DFT results

compound & symmetry & functional & remark & result \\
\hline
Fe3VO6 & C2, #5 & r²SCAN+U & - & energy of formation -1.87 eV/atom \\
Li2Ba2TeO6 & R-3m, #166 & an optimally tuned hybrid (PBE-based) & - & tuned share of exact exchange at short range 26.4 %; spread of the Wannier function that it's tuned on 1.60 Å² \\
Sr2Lu6O11 & P1, #1 & HSE06 & - & net moment 0.00 μB/atom \\
LiCoMnO4 & Imma, #74 & r2SCAN & - & density 4.76 g/cm³; energy above competing phases -46 meV/atom; cohesive energy 4.91 eV/atom \\
magnesium fluosilicate (MgSiF6) & I4/m, #87 & r²SCAN0 & - & energy of formation -3.73 eV/atom \\
BaAcScHfO6 & R3, #146 & HSE06 & - & volume 14.2 Å³/atom \\
CH3Br & Cmc21, #36 & r²SCAN+D4 & - & energy of formation -0.19 eV/atom \\
CdFeF6 & P-1, #2 & r²SCAN+U & - & density 4.36 g/cm³; energy above competing phases 14 meV/atom \\
Ti2W5Ru & P4/mmm, #123 & r2SCAN & - & net moment 0.00 μB/atom \\
Co6NiRh & P-6m2 & r2SCAN & - & density 9.57 g/cm³; energy above competing phases 27 meV/atom; cohesive energy 4.79 eV/atom; states at Fermi level 0.83 per eV per atom \\
Na3Sc2V3O12 garnet & - & r2SCAN & - & volume 12.4 Å³/atom \\
Rb2InCrCl6 & Fm-3m, #225 & r²SCAN+U & - & net moment 0.00 μB/atom \\
Ba2Pb(BO3)2 & C2/m, #12 & HSE06 & - & calculated least direct gap 4.09 eV \\
TbRuAl4Ge2 & R-3m, #166 & r2SCAN & 4f moments left out & net moment 0.00 μB/atom \\
Sr3NiPtO6 & R-3c & r2SCAN & - & volume 13.5 Å³/atom \\
RbZn2Sb2 & I4/mmm & PBEsol & - & calculated band gap 0.00 eV \\